BiCl₄O₄Y₃, ultrathin sheet by RPBE (remark: doubtful: it includes the strain energy of another functional's geometry) -> mixing energy relative to isostructural BiOCl and YOCl sheets 6.927 meV atom⁻¹